First-principles data

Fe5CoPt4 (Pmmm), (110) surface, 4.3 Å film by PBEsol+DMFT -> calculated band gap Eg 0.00 eV
Sr2Rh4Sn3Bi (P-4m2), neutral antisite Sn on the Rh sublattice (SnRh) (site 2 of 3), relative to the pure elements, supercell of 30 atoms by DFT-r2SCAN -> formation enthalpy 1.43 eV
6H-silicon carbide, Cd-for-Si substitution (CdSi) (site 3 of 3), 1-in-24 replacement by DFT-HSE06 -> ΔE_sub 6.58 eV
ThCr2Si2-type NdCo2P2, (1 0 0) surface, film thickness 7.6 Å by DFT-PBEsol -> work function 3.93 eV
V4AuC3 (P63/mmc), Ga substituting for Au, 25% Ga by DFT-PBEsol -> DOS within ~0.4 eV of EF 0.508 states/eV per atom
Ti3Co4Cu (R-3m), neutral Co-site vacancy (VCo) (next to 6 Co, 1 Cu and 7 Ti), relative to the pure elements, supercell of 32 atoms by DFT-r2SCAN -> formation enthalpy 1.11 eV
MgPd5Ga (P4/mmm), neutral Pd-site vacancy (VPd) (11-fold site), relative to the pure elements, supercell of 28 atoms by DFT-HSE06 (remark: doubtful: it includes the strain energy of another functional's geometry) -> formation enthalpy 1.33 eV
Ba3Os2RuRh3P6 (F222) by DFT-r2SCAN -> average volume per atom 20.0 Å^3/atom
V9Se8 (P1), Bi-for-Se substitution (Bi_Se) (site 2 of 8), 1-in-16 replacement by r²SCAN+SOC (remark: doubtful: it includes the strain energy of another functional's geometry) -> ΔE_sub 2.49 eV
CaMgLa2 (P4mm), (1 1 0) surface, film thickness 5.2 Å by BEEF-vdW (remark: doubtful: it includes the strain energy of another functional's geometry) -> surface energy σ 0.69 J/m2
fergusonite LuNbO4 (C2/c), Sr substituting for Lu, 1 in 4 by r²SCAN+D3(BJ) -> M_tot per cell 1 μ_B, largest local magnetic moment (spin contribution) 0.118 μ_B
Sr2CaSnTe4 (P2/m), Bi-for-Sn substitution (BiSn), 1-in-4 replacement by r²SCAN+rVV10 -> ΔE_sub 1.41 eV
InAlAsSb (Pmmn), (1 0 0) surface, film thickness 7.5 Å by DFT-r2SCAN -> work function 4.28 eV
KRhTe2 (R-3m), neutral antisite Te on the Rh sublattice (TeRh), 28-atom supercell by DFT-HSE06 -> calculated largest eigenvalue gap in the neighborhood of the Fermi level 1.049 eV, calculated HOMO-LUMO gap 0.000 eV
Hf2NbC3 (I4/mmm) by DFT-PBEsol -> compression modulus 277 GPa
In4Ga3Te6Se (P-1) by r²SCAN+SOC -> DOS within ~0.4 eV of EF 0.423 states/eV per atom